crystal; space group; case; theory; ΔE vs. the undeformed cell [meV atom⁻¹]; mean in-plane stress σ∥ (positive = tensile) [GPa]
rhombohedral CHfN3Ti3; R3m; (0001) plane strained biaxially by +4.5%, remaining dimensions unchanged; PET-OMAD-S (machine-learned potential); 67.46; 21.89